BaTi5O11 [P21/c], interstitial O
functional: HSE06
(+4/+3) level relative to the valence band maximum: 1.11 eV
(+4/+3) level's depth below the conduction band minimum: 3.26 eV
(+3/+1) level relative to the valence band maximum: 1.48 eV
(+3/+1) level's depth below the conduction band minimum: 2.89 eV
(+1/0) level relative to the valence band maximum: 1.54 eV
(+1/0) level's depth below the conduction band minimum: 2.83 eV

baddeleyite-type HfO2, C-Cu pair (C_O–Cu_i)
functional: PBE0
remark: C_O–Cu_i(+7) may not be converged; the host may rearrange around C_O(+6); C_O(+6) may not be converged; a level of C_O–Cu_i may be missing
E_bind (C_O^+6 + Cu_i^+1 → (C_O–Cu_i)^+7, positive means attraction): -0.35 eV

orthorhombic CdCu2GeSe4, Cu-site Mg
functional: HSE06
(+1/0) level relative to the valence band maximum: 0.94 eV
(+1/0) level's depth below the conduction band minimum: 0.00 eV

wurtzite AlN, Hf-O pair (Hf_Al–O_N)
functional: HSE06
E_bind (Hf_Al^+1 + O_N^+1 → (Hf_Al–O_N)^+2, positive means attraction): -0.62 eV
E_bind (Hf_Al^0 + O_N^+1 → (Hf_Al–O_N)^+1, positive means attraction): 0.32 eV
E_bind (Hf_Al^0 + O_N^0 → (Hf_Al–O_N)^0, positive means attraction): 1.43 eV
E_bind (Hf_Al^0 + O_N^-1 → (Hf_Al–O_N)^-1, positive means attraction): 1.54 eV
E_bind (Hf_Al^-1 + O_N^-1 → (Hf_Al–O_N)^-2, positive means attraction): 1.73 eV

LaMg3Bi3 [R-3], Li on Mg's site
functional: r2SCAN+rVV10 with HSE06 band edges
(0/-1) level relative to the valence band maximum: 0.01 eV
(0/-1) level's depth below the conduction band minimum: 1.03 eV

IrAs0.75Sb2.25 [Im-3], random alloy
functional: HSE06
calculated band gap bowing parameter: 1.06 eV

Tl4SrMn3F12 [Im-3m], (100) surface, ending in SrMn3F8 over F, from the bulk band edges
functional: r2SCAN+U
valence band maximum below the vacuum level: 4.4 eV

cubic PtSbY [F-43m], (3 1 1) slab, terminated by a half layer of Y over Sb, from the bulk band edges
functional: HSE06
valence band maximum below the vacuum level: 3.1 eV